formula, symmetry, method, volume [A^3/atom]
BiPtI, P4/nmm, r²SCAN+rVV10, 28
orthorhombic Ni₃SbAs, "Pnma, #62", r2SCAN, 14
tetragonal IrCu₃, "P4/nmm, #129", r2SCAN, 12
orthorhombic SrGeO₂(OH)₂, "Fdd2, #43", r2SCAN, 12
rhombohedral ZrNTe, "R3̄m, #166", r2SCAN, 21
tetragonal Li₂Y₃CoC₃, "P4₂/mmc, #131", r2SCAN, 16
orthorhombic TiRu₂OsAl₂, "Cmmm, #65", r2SCAN, 14
monoclinic ordered K₀.₅Li₁.₅Si₂O₅, "C2/m, #12", r²SCAN+rVV10, 13